DFT results

Na2SeO4 [Cmcm], +1.5% [010] uniaxial strain | LDA | hole effective mass mh* harmonically averaged over directions: 3.106 m_e
Ge2HfSiO8 [Pmmm], cell parameters taken from Ge2TiSiO8 | LDA | hole effective mass mh* harmonically averaged over directions: 1.631 m_e
ordered Mg0.4Zn0.6O [Imm2], -1.5% equibiaxial strain in (001) | PBEsol (remark: doubtful) | hole effective mass mh* harmonically averaged over directions: 0.775 m_e
C13H10N4O5 [C2], +1.5% equibiaxial strain in (010) | r2SCAN+D3(BJ) (remark: doubtful) | hole effective mass mh* harmonically averaged over directions: 4.365 m_e
ZnSnPb2S4 [Pm] | r2SCAN | hole effective mass mh* harmonically averaged over directions: 0.649 m_e
TeAsCl [C2/m] | r2SCAN+D3(BJ) (remark: doubtful: the gap is so narrow that the bands may be inverted) | hole effective mass mh* harmonically averaged over directions: 0.529 m_e
Li2GeCl4 [I4/mmm], cell parameters taken from Li2GeBr4 | LDA | hole effective mass mh* harmonically averaged over directions: 0.294 m_e
Ar [Im-3m], at 2 GPa | LDA+SOC (remark: doubtful) | hole effective mass mh* harmonically averaged over directions: 1.942 m_e
COTe [R3m], at 0.5 GPa | HLE17 (remark: doubtful) | hole effective mass mh* harmonically averaged over directions: 1.969 m_e
BaSrHf2O6 [P4/mmm] | vdW-DF-cx (remark: doubtful) | hole effective mass mh* harmonically averaged over directions: 1.208 m_e
SiS2 [I-42d], at 6 GPa | TASK | hole effective mass mh* harmonically averaged over directions: 0.984 m_e
ordered MoS0.25Se0.75Te [Cm], shear strain of +1.2% between the [010] and [100] directions | LDA | hole effective mass mh* harmonically averaged over directions: 1.431 m_e | ΔE vs. the undeformed cell: 0.204 meV per atom | stress in shear: 0.245 GPa
AlN [Fm-3m], +1.5% [001] uniaxial strain | WC | hole effective mass mh* harmonically averaged over directions: 0.614 m_e
LiRbCs4O2Se [P4/mmm] | r2SCAN (remark: doubtful) | hole effective mass mh* harmonically averaged over directions: 1.667 m_e
TeSeO4 [Ima2], -4.5% biaxial strain in the (100) plane, other dimensions held | PBEsol | hole effective mass mh* harmonically averaged over directions: 1.137 m_e | ΔE vs. the undeformed cell: 16.05 meV per atom | average in-plane stress (tensile positive): -3.917 GPa
AgCuSc2O4 [P-6m2] | WC (remark: doubtful) | hole effective mass mh* harmonically averaged over directions: 6.267 m_e
Cu2ScLuO2Se2 [P4mm], -4.5% [110] uniaxial strain | r2SCAN | hole effective mass mh* harmonically averaged over directions: 0.575 m_e | median ħω of optical transitions: 5.601 eV | ΔE vs. the undeformed cell: 15.80 meV per atom | σ (uniaxial, tension positive): -7.463 GPa
GeBiSbTe4, two-dimensional crystal | PBEsol | hole effective mass mh* harmonically averaged over directions: 0.533 m_e
C4H5Cl3O3 [P-1], at 6 GPa | r2SCAN+D3(BJ) | hole effective mass mh* harmonically averaged over directions: 2.742 m_e
SnGa2Si3O11 [P1] | rev-vdW-DF2 (remark: doubtful) | hole effective mass mh* harmonically averaged over directions: 6.359 m_e
InAlZnS2Te2 [C2] | PBEsol | hole effective mass mh* harmonically averaged over directions: 0.295 m_e
C16H10CdN4O2 [P-1] | rVV10 | hole effective mass mh* harmonically averaged over directions: 2.473 m_e | Voigt–Reuss–Hill shear modulus: 7.38 GPa | modulus of elasticity (Hill average): 19.65 GPa | ν_VRH: 0.332
C4H3BrN2 [P21/c], at 1 GPa | r2SCAN+D3(BJ) | hole effective mass mh* harmonically averaged over directions: 1.619 m_e
MnSrNa2P2O8 [P-3m1], cell parameters taken from Na2BaMnP2O8 | PBEsol (remark: doubtful) | hole effective mass mh* harmonically averaged over directions: 3.385 m_e